Computed values

Compound & Symmetry & Case & Functional & Remark & Result \\
\hline
Li$_{16}$Nb$_{2}$N$_{8}$O & R-3 & S atom occupying a N lattice site (site 1 of 2), 1 out of 8 & mBJ & - & net spin magnetic moment per cell 1 Bohr magnetons; maximum spin magnetic moment on a single atom 0.437 Bohr magnetons \\
GeSe$_{2}$ & - & In atom occupying a Ge lattice site in a sheet, 1 out of 12 & HSEsol & - & net spin magnetic moment per cell 1 Bohr magnetons; maximum spin magnetic moment on a single atom 0.034 Bohr magnetons \\
Sr2MnO4 & I4/mmm & neutral O vacancy (next to 1 Mn), 28-atom cell & PBEsol & doubtful: the moment doesn't fit the electron count, so bands are partly filled on this k-mesh & net spin magnetic moment per cell 0.683 Bohr magnetons; maximum spin magnetic moment on a single atom 3.131 Bohr magnetons \\
In3GaSe4 & P3m1 & Ge substituting for In (site 2 of 3), 8.33% Ge & PBE+D3(BJ) & doubtful: the moment doesn't fit the electron count, so bands are partly filled on this k-mesh & net spin magnetic moment per cell 0.556 Bohr magnetons; maximum spin magnetic moment on a single atom 0.063 Bohr magnetons \\
NaLiNb$_{2}$O$_{6}$ & R3 & Ti atom occupying a Nb lattice site (site 1 of 2), 12.5% Ti substitution & PBE & - & net spin magnetic moment per cell 0.987 Bohr magnetons; maximum spin magnetic moment on a single atom 0.090 Bohr magnetons \\
K$_{2}$O & P-3 & N atom occupying an O lattice site (6-fold site), 1 out of 9 & PBE & - & net spin magnetic moment per cell 1 Bohr magnetons \\
MoSeTe & P-6m2 & Bi substituting for Te, 1 in 8 & r2SCAN+D3(BJ) & doubtful: the moment doesn't fit the electron count, so bands are partly filled on this k-mesh & net spin magnetic moment per cell 0.750 Bohr magnetons; maximum spin magnetic moment on a single atom 0.100 Bohr magnetons \\
SnO$_{2}$ & Cmmm & neutral missing Sn atom (site 2 of 2), -2.4% biaxial strain in the (110) plane, 24-atom supercell & PBE & - & net spin magnetic moment per cell 3.938 Bohr magnetons; maximum spin magnetic moment on a single atom 0.557 Bohr magnetons \\
α-LiFeO2-type LiInO$_{2}$ & - & Mn atom occupying a Li lattice site, 1 out of 8 & PBEsol & doubtful: the moment doesn't fit the electron count, so bands are partly filled on this k-mesh & net spin magnetic moment per cell 4.974 Bohr magnetons; maximum spin magnetic moment on a single atom 4.421 Bohr magnetons \\
KGaF4 & I-4m2 & Zn substituting for Ga, 1 in 5 & LDA & - & net spin magnetic moment per cell 1 Bohr magnetons; maximum spin magnetic moment on a single atom 0.203 Bohr magnetons \\
ordered Ge$_{1.5}$Si$_{1.5}$N$_{4}$ & Cc & In atom occupying a Ge lattice site (site 3 of 3), 1 out of 6 & r2SCAN & doubtful & net spin magnetic moment per cell 0.000 Bohr magnetons; maximum spin magnetic moment on a single atom 0.000 Bohr magnetons \\
Ge$_{2}$Si & P3m1 & neutral missing Ge atom (next to 1 Ge and 3 Si), supercell size: 24 atoms & LDA & doubtful & net spin magnetic moment per cell 0.292 Bohr magnetons; maximum spin magnetic moment on a single atom 0.112 Bohr magnetons \\
YLuF6 & P2/m & Hf substituting for Y, 1 in 4 & WC & - & net spin magnetic moment per cell 1 Bohr magnetons; maximum spin magnetic moment on a single atom 0.636 Bohr magnetons \\
CdCuF$_{4}$ & I4/mcm & Cr atom occupying a Cu lattice site, 1 out of 4 & PBE+U & - & net spin magnetic moment per cell 7 Bohr magnetons; maximum spin magnetic moment on a single atom 3.791 Bohr magnetons \\
GeSi2N4 & Cc & Al substituting for Ge, 1 in 4 & PBE & doubtful & net spin magnetic moment per cell 0.388 Bohr magnetons; maximum spin magnetic moment on a single atom 0.072 Bohr magnetons \\
ScInSi2O7 & C2 & Cd substituting for In, 1 in 4 & r2SCAN & - & net spin magnetic moment per cell 1 Bohr magnetons; maximum spin magnetic moment on a single atom 0.136 Bohr magnetons \\